Mn6NiPt5 (space group Pmmm, #47) by PET-OMat-S (machine-learned potential) -> lowest optical phonon frequency at Γ (imaginary shown as negative) 48.15 cm⁻¹
NiSn (space group Pnma, #62) by PBEsol -> D(E) averaged from about 0.2 eV below to about 0.2 eV above E_F 0.287 states/eV per atom
La2Pt3Pd3 (space group P-4m2), +1% biaxial strain in the (100) plane by PBEsol -> E_strain 2.028 meV atom⁻¹, average in-plane stress (tensile positive) 1.690 GPa
AlGa2InSb4 (space group Cm, #8) by PBEsol -> density 5.279 g/cm³, avg. NN distance r_NN 2.671 Å, cell length a 16.31 Å, cell parameter along the b axis 4.393 Å, c-axis lattice parameter 7.604 Å, interaxial angle β in the conventional cell 117.5 °
AlGaInSb3 (space group Imm2, #44) by PBE -> formation energy from the elements -0.1 eV per atom
Li2FeCoP2 (space group P-4m2), -0.5% biaxial strain in the (001) plane by CHGNet 0.3.0 (machine-learned potential) -> volume per atom 13 Å^3/atom
Ga2N5Sc2Y (space group R3m, #160) by PBEsol -> effective mass of electrons 0.41 m₀
Al2PSb (space group P3m1, #156), ε_[11-20] = -1.5%, uniaxial by PBEsol (remark: doubtful: the gap is so narrow that the bands may be inverted) -> directionally averaged hole effective mass (harmonic mean) 0.266 m₀
cubic LaAlO3 (space group Pm-3m) by PBEsol -> cell length a 3.767 Å, density 6.643 g/cm³, avg. NN distance r_NN 2.040 Å, shortest center-to-vertex distance in the La coordination polyhedron 2.664 Å, d_max from La to its first coordination shell 2.664 Å; vs measured: a = 3.778 Å (perovskite); LaAlO3 (rhombohedral perovskite, R-3c): density = 6.51 g/cm³
Ge3N8SiSn2 (space group Cm, #8), +1.5% (001) biaxial strain, out-of-plane dimension fixed by PBEsol -> calculated lowest direct band-gap energy E_dir 0.909 eV
cubic barium titanium oxide (space group Pm-3m, #221), (111) biaxial strain, ε = +1.2% by GW (G₀W₀@PBEsol) -> calculated lowest direct band-gap energy E_dir 3.077 eV; vs measured: unstrained BaTiO3 (Pm-3m): band gap = 3.41 eV (thermal gap from high-temperature equilibrium conductivity (above 600 C), conductivity minimum vs PO2)
As2BaMn2O10 (space group Fddd, #70) by PBE+U -> net magnetization 0.4 μB per atom
YIn3O6 (space group R3) by PBEsol -> volume per atom 13 Å^3/atom
Cl8SbTa (space group Cmmm, #65), external pressure of 0.5 GPa by PBE+D3(BJ) -> volume per atom 26 Å^3/atom
MoSe2Te2W (space group P-6m2, #187) by PBE+D3(BJ) -> directionally averaged hole effective mass (harmonic mean) 0.771 m₀, shear modulus (VRH average) 42.87 GPa, E_Hill 101.5 GPa, elastic tensor component C11 168.4 GPa, elastic tensor component C12 33.14 GPa
MnTe, sheet, on the lattice of CuTe by PBE -> net magnetization 0.8 μB per atom
C2N5Ti5V2 (space group R3m, #160), (0001) biaxial strain, ε = +1.5% by PBE -> cell length a 3.042 Å, c-axis lattice parameter 50.71 Å, density 5.338 g/cm³, avg. NN distance r_NN 2.118 Å, shortest center-to-vertex distance in the N coordination polyhedron 2.100 Å, d_max from N to its first coordination shell 2.174 Å
CsMgI3 (cesium magnesium triiodide) (space group P63/mmc, #194), using the CsMnI3 cell parameters by r2SCAN+rVV10 -> effective mass of electrons 0.56 m₀
Ge3N4 (trigermanium tetranitride) (space group P31c, #159) by r²SCAN -> volume per atom 12 Å^3/atom
Ag2I3 (space group R-3c, #167) by r²SCAN -> density 6.138 g/cm³, avg. NN distance r_NN 2.970 Å, cell length a 7.406 Å, c-axis lattice parameter 20.38 Å, I-site bond length averaged over the 4 nearest neighbours 2.984 Å
MoS2Se2W (space group P-6m2, #187) by PBE+D3(BJ) -> formation energy from the elements -0.8 eV per atom
Al2LuO6Y (space group P-3m1, #164), (0001) biaxial strain, ε = +1.6% by PBE -> volume per atom 12 Å^3/atom
Ge2N8SiZr3 (space group Pm, #6) by mBJ (remark: doubtful) -> directionally averaged hole effective mass (harmonic mean) 1.788 m₀
Mo5N6Zr (space group C2/m, #12), (010) biaxial strain, ε = +3% by SCAN -> D(E) averaged from about 0.4 eV below to about 0.4 eV above E_F 0.414 states/eV per atom